Q: What does r²SCAN give for Ba6Pd2Pt (Pnnm)?
A: The states at the Fermi level per eV per atom of its element (Ba 5d) is 0.42, the states at the Fermi level per eV per atom of its element (Pd 4d) is 0.027 and the states at the Fermi level per eV per atom of its element (Pt 5d) is 0.033.

Task: estimate the r²SCAN result for CaNi4In6 (I-42m, No. 121).
Answer: states at the Fermi level per eV per atom of its element (Ca 3d) 0.34, states at the Fermi level per eV per atom of its element (Ni 3d) 0.56, states at the Fermi level per eV per atom of its element (In 5s) 0.038 and states at the Fermi level per eV per atom of its element (In 5p) 0.40

Task: estimate the r²SCAN result for Ca2Ga2Ge (C2/m, No. 12).
Answer: states at the Fermi level per eV per atom of its element (Ca 3d) 0.25, states at the Fermi level per eV per atom of its element (Ga 4s) 0.042, states at the Fermi level per eV per atom of its element (Ga 4p) 0.22, states at the Fermi level per eV per atom of its element (Ge 4s) 0.040 and states at the Fermi level per eV per atom of its element (Ge 4p) 0.20

Task: estimate the r²SCAN result for SrCaGa4 (Immm, No. 71).
Answer: states at the Fermi level per eV per atom of its element (Sr 4d) 0.40, states at the Fermi level per eV per atom of its element (Ca 3d) 0.35, states at the Fermi level per eV per atom of its element (Ga 4s) 0.006 and states at the Fermi level per eV per atom of its element (Ga 4p) 0.38